crystal	space group	case	theory	result
hexagonal InGaO3	P63/mmc	(10-10) surface	band alignment in G0W0 (on r2SCAN's bands)	E_vac − E_VBM (G0W0, lowest-energy surface) 7.84 eV; G0W0 electron affinity 4.11 eV
Ba2W2N5	P21/c	-	r²SCAN	E_f -0.9 eV per atom
tetragonal Pd₄Au₃Ga	I4/mmm, tetragonal	(114)-oriented surface	r²SCAN	workfunction 5.1 eV
triclinic Nb₄₈BeSi₁₅	P1, triclinic	(1̄11)-oriented surface	r²SCAN	surface energy per unit area 2.5 J/m²